DFT results

Compound & System & Theory & Remark & Quadrupole coupling C_Q of ¹⁷O [MHz] & Field-gradient asymmetry η \\
\hline
low-density amorphous InGaZnO4 (4.75 g/cm³) & O atom (bonded to 1 In, 2 Ga and 1 Zn; 3.90 Å from the defect) at interstitial H (charge +1; as a hydroxyl; nearest metals Zn at 2.5 Å, In at 2.6 Å, Zn at 2.6 Å, In at 2.8 Å and In at 3.0 Å) & DFT (r2SCAN) & such values missed their lab check; a learned potential made the glass & -3.40 & 0.77 \\